Calculated properties

trigonal HfSSe in P3m1 by HSE06 → calculated energy band gap 0.9 eV
rock-salt MgSe by GW (G₀W₀@PBE) → calculated energy band gap 2.9 eV; vs measured: MgSe (zinc blende, F-43m): band gap = 4.05 eV (300 K)
NbWS2Se2 in P-6m2, at 2 GPa by LDA → density of states within about 0.2 eV of the Fermi energy 0.495 states/eV per atom
NiCrS2Br2, atomically thin sheet by PBEsol → average nearest-neighbour interatomic distance 2.333 Å, vertical distance between the top and bottom atoms 5.420 Å, lattice parameter a 3.399 Å, lattice constant b 4.635 Å, Ni-site bond length averaged over the 6 nearest neighbours 2.324 Å
hexagonal ScVAlC in P-6m2, -1% uniaxial strain along [11-20] by PBEsol → density of states within about 0.2 eV of the Fermi energy 0.513 states/eV per atom, elastic strain energy 0.999 meV/atom, σ (uniaxial, tension positive) -2.215 GPa
orthorhombic HfSi in Pnma, on the lattice of IrSi by PBE → average nearest-neighbour interatomic distance 2.432 Å, Hf-site bond length averaged over the 6 nearest neighbours 2.565 Å
In2PAs in P3m1, P3m1 order with 38% unlike pairs by PBEsol → cell volume per atom 27 Å3/atom
tetragonal TiGaAl2Sb4 in P-4m2 by PET-OMat-S (machine-learned potential) → heat of formation 0.0 eV/atom
orthorhombic ScCrH2 in Pmmm, -1% uniaxial strain along [001] by PBEsol → calculated energy band gap 0.0 eV
Mn2IrCo in C2/m, at 7.5 GPa by PBEsol (remark: not the ground state; doubtful: a reported test of magnetic order or of stability may not show what is said of it) → total magnetic moment per atom 0.1 μB per atom
orthorhombic TiSi in Cmmm, +2% uniaxial strain along [010] by PBEsol → cell volume per atom 14 Å3/atom
rhombohedral Ni2Al5 in R-3m, +0.8% biaxial strain in the (0001) plane by PBEsol → density of states within about 0.2 eV of the Fermi energy 0.394 states/eV per atom, elastic strain energy 1.345 meV/atom, average in-plane stress (tensile positive) 1.856 GPa
B2NP in R3m, -2.4% biaxial strain in the (0001) plane by PBEsol → cell volume per atom 8 Å3/atom
rock-salt AgF in Fm-3m by LDA (remark: doubtful) → density of states within about 0.2 eV of the Fermi energy 0.238 states/eV per atom
orthorhombic Cd3CTe in Pmmm by LDA → cell volume per atom 22 Å3/atom
AlBN2 in Amm2, at 2 GPa by MACE-MPA-0+D3(BJ) (machine-learned potential) → cell volume per atom 10 Å3/atom